First-principles data

Q: What does r2SCAN on a learned potential's paths give for Al vacancy (V$_{\mathrm{Al}}$) diffusion in ordered BiGa$_{0.5}$Al$_{0.5}$O$_{3}$ [No. 14] (ion charge: 3, path: the easiest)?
A: The migration barrier via the ion's own sites only is 6.58 eV.

Task: estimate the DFT (r2SCAN) result for the (101) facet of MoSi2-type Ti$_{2}$Zn (outermost layer half a plane of Zn, subsurface Ti).
Answer: directionally averaged tensile surface stress 2.3 N/m

Q: What does r2SCAN with HSE06 band edges give for Fe on Ta's site in AlTaO4 [I41md]?
A: The number of singly occupied orbitals in the 0 charge state is 3, the number of singly occupied orbitals in the -2 charge state is 5 and the number of singly occupied orbitals in the -3 charge state is 4.

Q: What does hybrid DFT (HSE06) give for the (001) facet of ZnSnSbAs [No. 9] (outermost layer half a plane of SbAs, subsurface ZnSn, from the bulk band edges)?
A: The electron affinity (EA) is 4.36 eV.